First-principles data

We ran rev-vdW-DF2 on the band of the bend of OH bonded to two Hf (the highest in wavenumber of 3 such; one mode per cell) at the reacting site after the step O-H* + MoO2Cl2 → O-MoO2Cl* + HCl on hydroxylated m-HfO2(-111) surface (OH coverage: 2.3 nm⁻² terminal, 2.3 nm⁻² bridging) (cell covering 1.3 square nanometres) (remark: not checked against measurements; the product may have lower forms) and found that its IR intensity per cell with the field normal to the surface is 1.0 km/mol.
When the band of the O-H stretch of OH bonded to Ge (2 modes per cell) at the reacting site before the step O-H* + Hf(NMe2)4 → O-Hf(NMe2)3* + HNMe2 on Ge(100)-(2×1) with 0.5 ML OH and 0.5 ML H (one of each on every dimer, OH all on one side of the row) (cell covering 1.3 square nanometres) is calculated with rev-vdW-DF2 (remark: not checked against measurements), the IR intensity per cell with the field normal to the surface is 31 km/mol.
When the band of the wag of OH2 bonded to Al (the higher in wavenumber of 2 such; 2 modes per cell) on AlN(0001) with H2O on one quarter of the topmost Al atoms and OH on all the others (cell covering 1.0 square nanometres) is calculated with DFT (PBEsol) (remark: not checked against measurements; the slab has an unscreened polarization field), the IR intensity per cell with the field normal to the surface is 190 km/mol.
When the band of the symmetric N-H stretch of weakly hydrogen-bonded NH2 bonded to Si (2 modes per cell) at the reacting site before the step N-H* + SiMe3Cl → N-SiMe3* + HCl on β-Si3N4(0001) surface terminated with 6.0 NH2 and 6.0 NH per nm² (cell covering 1.5 square nanometres) is calculated with r²SCAN+rVV10 (remark: not checked against measurements), the IR intensity per cell with the field normal to the surface is 0.0 km/mol.
We ran rev-vdW-DF2 on the band of the Si-O stretch of OH bonded to Si (mixed with the motion of the slab's own bonds; one mode per cell) on fully OH-passivated Si(111) (one group on each first-layer atom) (cell covering 1.2 square nanometres) (remark: not checked against measurements; an idealized termination) and found that its IR intensity per cell with the field normal to the surface is 300 km/mol.
When the band of the up-and-down vibration of H bonded to three Co (mixed with the in-plane vibration of H bonded to three Co; 16 modes per cell) on Co(0001), with a full layer of H in fcc hollows (cell covering 0.8 square nanometres) is calculated with r²SCAN+rVV10 (remark: not checked against measurements), the IR intensity per cell with the field normal to the surface is 6.1 km/mol.
We ran DFT (PBEsol) on the band of the O-H stretch of OH bonded to two Al (5 modes per cell) at the reacting site after the step O-H* + HfI4 → O-HfI3* + HI on hydroxyl-covered (0001) face of alpha-Al2O3 with 15.3 bridged OH groups/nm² (cell covering 1.4 square nanometres) (remark: not checked against measurements; the product may have lower forms; rough, from few k-points) and found that its IR band intensity per simulation cell (sum over both field directions parallel to the surface) is 720 km/mol.
We ran rev-vdW-DF2 on the band of the antisymmetric N-C stretch of CH3 bonded to N (mixed with the skeletal bend at Si bonded to C, two N and O; the higher in wavenumber of 2 such; one mode per cell) at the reacting site after the step O-H* + SiMe2(NMe2)2 → O-SiMe(NMe2)2* + CH4 on α-cristobalite SiO2(101) surface with 4.9 single silanol groups per nm² (cell covering 1.6 square nanometres) (remark: not checked against measurements; the product may have lower forms) and found that its IR intensity per cell with the field normal to the surface is 15 km/mol.